Simulation summary

[r²SCAN+rVV10] KErTe₂(101̄7) surface (R3̄m): surface energy = 0.5 J m-2
[r²SCAN+rVV10] RhAsTe(110) surface (P2₁3): surface energy = 1.4 J m-2
[r2SCAN meta-GGA] In2GeTe (I-42d), (001) surface: surface energy = 0.6 J m-2
[r²SCAN+rVV10] Cs₂Ge₂S₅(130) surface (C2/c): surface energy = 0.3 J m-2
[r2SCAN meta-GGA] Ta3AlC (Cmcm), (001) surface: surface energy = 2.6 J m-2
[r²SCAN+rVV10] U2C2Se (P-3m1), (01-13) surface: surface energy = 1.5 J m-2
[r2SCAN meta-GGA] ordered PbZr₀.₄Ti₀.₆O₃(311̄) surface (Cm): surface energy = 1.0 J m-2
[r²SCAN+U] NiSn(BO₃)₂(112̄6) surface (R3̄): surface energy = 1.3 J m-2